Simulation summary

Calculations on C36 MgNi2 (P63/mmc) with r²SCAN yield a G of 68.1 GPa, a tensile modulus of 175 GPa, a Poisson ratio of 0.29, a ρ of 6.14 g/cm³, a bulk modulus (K) of 138 GPa and an A_U of 0.11.

Calculations on Pt1 Si3 Sr2 (Fmmm) with r²SCAN yield a G of 49.4 GPa, a tensile modulus of 121 GPa, a Poisson ratio of 0.23, a ρ of 5.45 g/cm³, a bulk modulus (K) of 70.9 GPa and an A_U of 0.52.

Calculations on Ir1 Mg1 Rh1 Zr1 (F4̄3m) with r²SCAN yield a G of 82.2 GPa, a tensile modulus of 214 GPa, a Poisson ratio of 0.30, a ρ of 10.5 g/cm³, a bulk modulus (K) of 178 GPa and an A_U of 0.06.

With r²SCAN, we obtain for Pt3 Rh1 Ti4 (Pm) a G of 62.4 GPa, a tensile modulus of 168 GPa, a Poisson ratio of 0.35, a ρ of 11.5 g/cm³, a bulk modulus (K) of 170 GPa and an A_U of 0.78.

Calculations on Al9 Rh8 Ti13 (R3m) with r²SCAN yield a G of 92.9 GPa, a tensile modulus of 233 GPa, a Poisson ratio of 0.26, a ρ of 6.07 g/cm³, a bulk modulus (K) of 159 GPa and an A_U of 0.01.

With r²SCAN, we obtain for Nb1 Zn3 Zr4 (P4/mmm) a G of 35.6 GPa, a tensile modulus of 96.5 GPa, a Poisson ratio of 0.36, a ρ of 7.16 g/cm³, a bulk modulus (K) of 112 GPa and an A_U of 3.7.

With r²SCAN, we obtain for Ge1 Nd1 Sc1 (I4/mmm) a G of 48.2 GPa, a tensile modulus of 118 GPa, a Poisson ratio of 0.22, a ρ of 5.84 g/cm³, a bulk modulus (K) of 71.0 GPa and an A_U of 0.23.

Calculations on CsCl-type LaIn with r²SCAN yield a G of 22.2 GPa, a tensile modulus of 58.2 GPa, a Poisson ratio of 0.31, a ρ of 6.80 g/cm³, a bulk modulus (K) of 51.6 GPa and an A_U of 3.4.

Calculations on Co1 Mg1 Ru1 Sn1 (F4̄3m) with r²SCAN yield a G of 83.3 GPa, a tensile modulus of 207 GPa, a Poisson ratio of 0.25, a ρ of 8.36 g/cm³, a bulk modulus (K) of 136 GPa and an A_U of 0.34.

Calculations on Ta5 V1 W6 (Immm) with r²SCAN yield a G of 70.7 GPa, a tensile modulus of 194 GPa, a Poisson ratio of 0.37, a ρ of 17.3 g/cm³, a bulk modulus (K) of 255 GPa and an A_U of 0.16.

With r2SCAN+U, we obtain for namansilite (NaMnSi₂O₆) a G of 69.6 GPa, a tensile modulus of 177 GPa, a Poisson ratio of 0.27, a ρ of 3.59 g/cm³, a bulk modulus (K) of 129 GPa and an A_U of 0.42. Measurements on NaMnSi2O6 (C2/c) find a density of 3.61 g/cm³ (namansilite (pyroxene)).

With r²SCAN, we obtain for La1 Mg1 Rh2 Si2 (P3̄m1) a G of 63.9 GPa, a tensile modulus of 162 GPa, a Poisson ratio of 0.27, a ρ of 6.48 g/cm³, a bulk modulus (K) of 114 GPa and an A_U of 0.50.

Calculations on Au2 In4 Pd1 (R3̄m) with r²SCAN yield a G of 16.0 GPa, a tensile modulus of 45.2 GPa, a Poisson ratio of 0.41, a ρ of 10.2 g/cm³, a bulk modulus (K) of 81.5 GPa and an A_U of 4.2.

Calculations on WMoRuRh (Pmmm) with r²SCAN yield a G of 144 GPa, a tensile modulus of 374 GPa, a Poisson ratio of 0.30, a ρ of 13.8 g/cm³, a bulk modulus (K) of 307 GPa and an A_U of 1.1.

With r²SCAN, we obtain for Ni8 Sc3 Ti1 (R3m) a G of 78.6 GPa, a tensile modulus of 204 GPa, a Poisson ratio of 0.30, a ρ of 6.89 g/cm³, a bulk modulus (K) of 166 GPa and an A_U of 0.23.

With r2SCAN+rVV10, we obtain for Al2 Mg1 Te4 (P4̄2m) a G of 17.3 GPa, a tensile modulus of 44.6 GPa, a Poisson ratio of 0.29, a ρ of 4.36 g/cm³, a bulk modulus (K) of 34.7 GPa and an A_U of 1.3.

Calculations on Eu1 Ga1 Sn1 (P6₃/mmc) with r²SCAN yield a G of 32.5 GPa, a tensile modulus of 79.0 GPa, a Poisson ratio of 0.22, a ρ of 7.04 g/cm³, a bulk modulus (K) of 44.2 GPa and an A_U of 0.71.

With r²SCAN, we obtain for Ge1 Si3 (P4̄m2) a G of 66.2 GPa, a tensile modulus of 160 GPa, a Poisson ratio of 0.21, a ρ of 3.14 g/cm³, a bulk modulus (K) of 90.8 GPa and an A_U of 0.24.

Calculations on Al1 Ti1 Zn2 (P4/mmm) with r²SCAN yield a G of 81.6 GPa, a tensile modulus of 198 GPa, a Poisson ratio of 0.21, a ρ of 5.79 g/cm³, a bulk modulus (K) of 116 GPa and an A_U of 0.14.

Calculations on Nb3V3Sn2 (R32) with r²SCAN yield a G of 50.8 GPa, a tensile modulus of 137 GPa, a Poisson ratio of 0.34, a ρ of 8.10 g/cm³, a bulk modulus (K) of 146 GPa and an A_U of 0.23.

With r²SCAN, we obtain for C1 Ca1 Fe2 Sc1 Si2 (Cm) a G of 73.7 GPa, a tensile modulus of 176 GPa, a Poisson ratio of 0.19, a ρ of 4.24 g/cm³, a bulk modulus (K) of 95.3 GPa and an A_U of 0.20.

With r²SCAN, we obtain for Nb4Ir3Pt (P2/m) a G of 111 GPa, a tensile modulus of 292 GPa, a Poisson ratio of 0.32, a ρ of 14.9 g/cm³, a bulk modulus (K) of 265 GPa and an A_U of 1.1.

With r²SCAN, we obtain for Sn2 Sr5 (C2/c) a G of 11.5 GPa, a tensile modulus of 29.3 GPa, a Poisson ratio of 0.27, a ρ of 3.78 g/cm³, a bulk modulus (K) of 20.4 GPa and an A_U of 2.2.

With r²SCAN, we obtain for Rh1 Sn2 Y2 (C2/m) a G of 41.9 GPa, a tensile modulus of 108 GPa, a Poisson ratio of 0.29, a ρ of 7.15 g/cm³, a bulk modulus (K) of 86.9 GPa and an A_U of 0.21.